Simulation summary

Crystal & Symmetry & System & Method & Remark & Result & observed \\
\hline
monoclinic Hf$_{3}$NbS$_{8}$ & P2/m & +3% [010] uniaxial strain & r2SCAN+D3(BJ) & - & d$_{max}$ from Hf to its first coordination shell 2.551 angstrom; average Poisson strain -0.558 % & - \\
Sc2AlSb3 & P-6m2 & - & PET-OMat-S (machine-learned potential) & - & C11 76.77 GPa; C12 43.10 GPa; C13 51.07 GPa; C33 77.17 GPa; C44 -79.25 GPa & - \\
tetragonal Mn$_{6}$GaSnC$_{2}$ & P4/mmm & - & PBEsol & - & volume 11.0 Å³/atom & - \\
hexagonal Sr$_{3}$CrN$_{3}$ & P6$_{3}$/m & +2% [0001] uniaxial strain & PBE & - & electronic DOS in a window of about ±0.4 eV centered on the Fermi energy 0.281 states/eV per atom; strain energy 1.935 meV atom⁻¹; tension-positive uniaxial stress 1.582 GPa & - \\
WReS2Se2 & P-6m2 & - & r2SCAN+rVV10 & - & electronic DOS in a window of about ±0.2 eV centered on the Fermi energy 0.373 states/eV per atom & - \\
tetragonal PbZnO$_{2}$ & P4mm & ε = +2.4% along [110], all other strain components zero & LDA & doubtful: it includes the strain energy of another functional's geometry & strain energy 19.53 meV atom⁻¹ & - \\
Si5Ge3 & P-43m & +2.4% biaxial strain in the (111) plane & PBE & - & computed minimum direct band gap 0.394 eV & - \\
orthorhombic SrCaPI & Pmm2 & at a pressure of 1.5 GPa & PBE+D3(BJ) & - & volume 39.1 Å³/atom & - \\
hexagonal Hf$_{2}$Zr$_{2}$CN$_{3}$ & P$\bar{6}$m2 & at the lattice parameters of Hf$_{2}$Mo$_{2}$CN$_{3}$ & PBEsol & - & electronic DOS in a window of about ±0.2 eV centered on the Fermi energy 0.342 states/eV per atom & - \\
trigonal ordered In$_{0.75}$Ga$_{0.25}$Se$_{0.75}$S$_{0.25}$ & P3m1 & at a pressure of 8 GPa & PBE+D3(BJ) & - & volume 23.1 Å³/atom & - \\
alpha-cristobalite silica & - & +2.4% [100] uniaxial strain & PBE & - & conduction-band effective mass 0.83 m_0 & SiO2 (amorphous): electron mass 0.5 m_e (film, tunnelling effective mass, thermally grown thin oxide, Fowler-Nordheim tunnelling) \\
tetragonal ordered MgZr$_{0.5}$Ti$_{0.5}$O$_{3}$ & I4mm & - & r2SCAN & - & computed minimum direct band gap 3.643 eV & - \\
monoclinic In$_{2}$SnV$_{3}$O$_{8}$ & Cc & - & PBE+U & - & maximum local spin moment 2.620 Bohr magnetons & - \\
Ni4Pd & Immm & - & PBE & - & electronic DOS in a window of about ±0.2 eV centered on the Fermi energy 1.692 states/eV per atom; spin polarization around the Fermi energy -79.96 %; maximum local spin moment 0.697 Bohr magnetons & - \\
24R-silicon carbide & R3m & (0001) plane strained biaxially by +3.6% & PBE & - & computed minimum direct band gap 2.754 eV & unstrained SiC (3C, F-43m): smallest direct gap 6.0 eV (298 K) \\
orthorhombic YScAlN$_{3}$ & Imm2 & - & PBEsol0 & - & computed energy gap 2.21 eV & - \\